Calculated properties

According to DFT (PBEsol), the (11-22)[1-100] symmetric tilt grain boundary in hcp Hf (remark: the same calculation in r2SCAN missed its lab check; the boundary is a wide layer) has an E_GB of 0.379 J/m2.